Computed values

According to r2SCAN, AgCu3Ni2Sn2 (No. 25) (uniaxially strained by +0.75% along [100]) has a density of states N(E) averaged over approximately EF ± 0.2 eV of 0.418 states/eV per atom, a strain energy Es of 0.206 meV atom⁻¹ and an applied uniaxial stress (σ > 0 for tension) of 0.613 GPa.